Computed values

compound	case	method	remark	result
free-standing (001) slab of tetragonal (P42/nmc) HfO2 with 4 cation layers	3.6 × 3.6 × 5.2 Å cell setting, bare surfaces, lateral lattice parameters relaxed, areas from the unrelaxed slab	r²SCAN+rVV10	not checked against measurements; the film left that phase as it relaxed, and what it became depends on the search	average bond length of 2-fold coordinated surface O 1.97 Å; mean QTAIM charge of surface O with 2 nearest-neighbour cations -1.23 e; average bond length of 4-fold coordinated surface O 2.20 Å; mean QTAIM charge of surface O with 4 nearest-neighbour cations -1.36 e
free-standing (111) slab of monoclinic (P21/c) Hf0.5Zr0.5O2 with 4 cation layers	alternating Hf and Zr planes, bare surfaces	r²SCAN+rVV10	not checked against measurements	average bond length of 2-fold coordinated surface O 2.00 Å; mean QTAIM charge of surface O with 2 nearest-neighbour cations -1.26 e; average bond length of 3-fold coordinated surface O 2.15 Å; mean QTAIM charge of surface O with 3 nearest-neighbour cations -1.33 e; average bond length of 4-fold coordinated surface O 2.21 Å; mean QTAIM charge of surface O with 4 nearest-neighbour cations -1.35 e
a free-standing (011) film of 4 cation layers cut from polar orthorhombic (Pca21) ZrO2	polar axis c, 1×2 cell, with 1 × (O²⁻ added on the positive face and O²⁻ taken off on the negative face) per 76 Å² cell, faces named by its polarization as cut	r²SCAN+rVV10	not checked against measurements; the film left that phase as it relaxed, and what it became depends on the search	⟨M–O⟩ bond length of 2-coordinated O at the positive polar (P⁺) termination 2.00 Å; average Bader charge of 2-fold coordinated O on the positive polar surface -1.22 e; ⟨M–O⟩ bond length of 3-coordinated O at the positive polar (P⁺) termination 2.12 Å; average Bader charge of 3-fold coordinated O on the positive polar surface -1.30 e